First-principles data

[r2SCAN meta-GGA] W₂Ta₃ (#69): length of lattice vector a = 3.225 angstrom, unit cell dimension b = 4.632 angstrom, c = 22.84 angstrom
[r2SCAN meta-GGA] Ag (#166), (101̄1)-oriented surface, 9.8 Å thick: near-Fermi-level density of states (DOS, window half-width ≈ 0.2 eV) = 0.263 states/eV per atom